With PBE, we obtain for the tin zinc selenide SnZnSe2 [R-3m] (remark: without LO-TO splitting) a highest Γ-point phonon frequency of 148 1/cm.